crystal, system, theory, remark, result
amorphous In₂O₃, "In atom (bonded to 6 O at 2.14 to 2.38 Å), defect-free, quenched sample 7", HSE06 on r2SCAN geometries, "such values missed their lab check, which had only other elements; a learned potential made the glass", QCC C_Q for In-115 144 MHz
amorphous In-Ga-Zn-O (In:Ga:Zn = 3:2:1), "In atom (bonded to 6 O; 3.71 Å from the defect) at an O vacancy holding one H (charge -1; as H on metal; the missing O was bonded to 2 In and 2 Ga; nearest metals Ga at 1.6 Å, Ga at 1.7 Å, In at 2.5 Å, In at 2.9 Å and In at 3.5 Å)", LAK on r2SCAN geometries, "such values missed their lab check, which had only other elements; a learned potential made the glass; metals trap two of the electrons, and in HSE06 such forms are almost never as stable as charge +1; includes a lasting rearrangement of the glass; the sign means little, as η is near 1", QCC C_Q for In-115 -273 MHz
amorphous oxide of In and Zn in the atomic ratio 1:1, "In atom (neighbours O at 2.07, 2.07, 2.07 and 2.13 Å; nearest metal Zn at 3.22 Å; 2.13 Å from the defect) at an O vacancy (charge +2; the missing O was bonded to 2 In and 2 Zn; nearest metals In at 2.1 Å, In at 2.2 Å, Zn at 2.4 Å, Zn at 2.7 Å and Zn at 3.3 Å)", LAK on r2SCAN geometries, "such values missed their lab check, which had only other elements; a learned potential made the glass", QCC C_Q for In-115 -261 MHz; asymmetry parameter of the nuclear quadrupole interaction 0.81
amorphous In-Ga-Zn-O (In:Ga:Zn = 10:1:1), "In atom (bonded to 5 O; 3.70 Å from the defect) at an O vacancy holding one H (charge -1; as H on metal; the missing O was bonded to 4 In; nearest metals In at 2.0 Å, In at 2.0 Å, In at 2.5 Å, In at 2.5 Å and Zn at 3.4 Å)", HSE06 on r2SCAN geometries, "such values missed their lab check, which had only other elements; a learned potential made the glass; it may ionize in a larger cell; metals trap two of the electrons, and in HSE06 such forms are almost never as stable as charge +1", QCC C_Q for In-115 159 MHz